{"compound": "Sr2FePdO6", "space_group": "C2/m", "method": "r2SCAN+U", "D_calc [g/cm3]": 5.98, "signed distance to the hull of all other phases (positive above) [meV per atom]": 39, "density of states at the Fermi level [per eV per atom]": 0.80}
{"compound": "tetragonal Ag2CdSiSe4", "space_group": "I-42m", "method": "DFT (r2SCAN)", "D_calc [g/cm3]": 5.43, "signed distance to the hull of all other phases (positive above) [meV per atom]": 18, "cohesion energy [eV atom⁻¹]": 3.14}
{"compound": "tetragonal Cd4ZnTe5", "space_group": "I-4", "method": "DFT (r2SCAN)", "D_calc [g/cm3]": 5.67, "signed distance to the hull of all other phases (positive above) [meV per atom]": 3, "cohesion energy [eV atom⁻¹]": 2.28}
{"compound": "MgBeSi2P4", "space_group": "I-4", "method": "r2SCAN+rVV10", "D_calc [g/cm3]": 2.37, "signed distance to the hull of all other phases (positive above) [meV per atom]": 54, "cohesion energy [eV atom⁻¹]": 4.12}
{"compound": "CaLaFeSbO6", "space_group": "P1", "method": "r2SCAN+U", "D_calc [g/cm3]": 5.94, "signed distance to the hull of all other phases (positive above) [meV per atom]": 21}
{"compound": "rhombohedral Hf3ZrBN3", "space_group": "R3m", "method": "DFT (r2SCAN)", "D_calc [g/cm3]": 11.46, "signed distance to the hull of all other phases (positive above) [meV per atom]": 84, "cohesion energy [eV atom⁻¹]": 7.27, "density of states at the Fermi level [per eV per atom]": 0.22}
{"compound": "orthorhombic Zr4CN", "space_group": "Imma", "method": "DFT-PBEsol", "D_calc [g/cm3]": 6.61, "signed distance to the hull of all other phases (positive above) [meV per atom]": 37, "density of states at the Fermi level [per eV per atom]": 0.65}
{"compound": "tetragonal ScZr2Sb", "space_group": "I-4", "method": "DFT (r2SCAN)", "D_calc [g/cm3]": 6.22, "signed distance to the hull of all other phases (positive above) [meV per atom]": 22, "cohesion energy [eV atom⁻¹]": 5.10, "density of states at the Fermi level [per eV per atom]": 0.78}
{"compound": "cubic MnCo", "space_group": "Pm-3m", "method": "DFT (r2SCAN)", "D_calc [g/cm3]": 8.25, "signed distance to the hull of all other phases (positive above) [meV per atom]": 71, "cohesion energy [eV atom⁻¹]": 4.10, "density of states at the Fermi level [per eV per atom]": 0.74}
{"compound": "orthorhombic Tm6Ni2Sn", "space_group": "Immm", "method": "DFT-PBEsol", "D_calc [g/cm3]": 9.94, "density of states at the Fermi level [per eV per atom]": 0.83}
{"compound": "orthorhombic CaLaCu4", "space_group": "Imm2", "method": "DFT (r2SCAN)", "D_calc [g/cm3]": 6.28, "signed distance to the hull of all other phases (positive above) [meV per atom]": 16, "cohesion energy [eV atom⁻¹]": 3.74, "density of states at the Fermi level [per eV per atom]": 0.54}
{"compound": "hexagonal CaZnGe", "space_group": "P63/mmc", "method": "DFT (r2SCAN)", "D_calc [g/cm3]": 4.50, "signed distance to the hull of all other phases (positive above) [meV per atom]": 28, "cohesion energy [eV atom⁻¹]": 3.08, "density of states at the Fermi level [per eV per atom]": 0.23}
{"compound": "orthorhombic CaZn2O3", "space_group": "Immm", "method": "DFT (r2SCAN)", "D_calc [g/cm3]": 5.26, "signed distance to the hull of all other phases (positive above) [meV per atom]": 111, "cohesion energy [eV atom⁻¹]": 4.29}
{"compound": "trigonal FeAs2O6", "space_group": "P-31m", "method": "DFT (r2SCAN)", "D_calc [g/cm3]": 5.51, "signed distance to the hull of all other phases (positive above) [meV per atom]": 37, "cohesion energy [eV atom⁻¹]": 4.40}
{"compound": "tetragonal Sc5SbTe4", "space_group": "I4/m", "method": "r2SCAN+rVV10", "D_calc [g/cm3]": 5.64, "signed distance to the hull of all other phases (positive above) [meV per atom]": 54, "cohesion energy [eV atom⁻¹]": 4.64, "density of states at the Fermi level [per eV per atom]": 0.68}
{"compound": "rhombohedral Co7Pt6", "space_group": "R-3m", "method": "DFT (r2SCAN)", "D_calc [g/cm3]": 15.48, "signed distance to the hull of all other phases (positive above) [meV per atom]": 40, "cohesion energy [eV atom⁻¹]": 5.26, "density of states at the Fermi level [per eV per atom]": 0.74}
{"compound": "olivine-type LiMnAsO4", "method": "r2SCAN+U", "D_calc [g/cm3]": 4.10, "signed distance to the hull of all other phases (positive above) [meV per atom]": -5}
{"compound": "Mg6VO8", "space_group": "I4/mmm", "method": "r2SCAN+U", "D_calc [g/cm3]": 3.64, "signed distance to the hull of all other phases (positive above) [meV per atom]": 25}
{"compound": "rhombohedral Ni3Pd4", "space_group": "R-3m", "method": "DFT (r2SCAN)", "D_calc [g/cm3]": 10.62, "signed distance to the hull of all other phases (positive above) [meV per atom]": 30, "cohesion energy [eV atom⁻¹]": 4.32, "density of states at the Fermi level [per eV per atom]": 0.42}
{"compound": "orthorhombic Ba3Pd4As4", "space_group": "Pmmm", "method": "DFT (r2SCAN)", "D_calc [g/cm3]": 7.28, "signed distance to the hull of all other phases (positive above) [meV per atom]": 0, "cohesion energy [eV atom⁻¹]": 4.06, "density of states at the Fermi level [per eV per atom]": 0.31}
{"compound": "monoclinic Mg8V5O16", "space_group": "Cm", "method": "r2SCAN+U", "D_calc [g/cm3]": 3.98, "signed distance to the hull of all other phases (positive above) [meV per atom]": 68}
{"compound": "AgZnGaS3", "space_group": "I-42d", "method": "DFT (r2SCAN)", "D_calc [g/cm3]": 4.51, "signed distance to the hull of all other phases (positive above) [meV per atom]": 17, "cohesion energy [eV atom⁻¹]": 3.41}
{"compound": "orthorhombic ThWB4", "space_group": "Cmmm", "method": "DFT (r2SCAN)", "D_calc [g/cm3]": 11.18, "signed distance to the hull of all other phases (positive above) [meV per atom]": -13, "cohesion energy [eV atom⁻¹]": 7.00, "density of states at the Fermi level [per eV per atom]": 0.33, "experimental value": "density 11.25 g/cm³ (X-ray density, X-ray diffraction)"}
{"compound": "CrB-type YSi", "space_group": "Cmcm", "method": "DFT (r2SCAN)", "D_calc [g/cm3]": 4.47, "signed distance to the hull of all other phases (positive above) [meV per atom]": -77, "cohesion energy [eV atom⁻¹]": 5.29, "density of states at the Fermi level [per eV per atom]": 0.48, "experimental value": "density 4.54 g/cm³ (BCr type)"}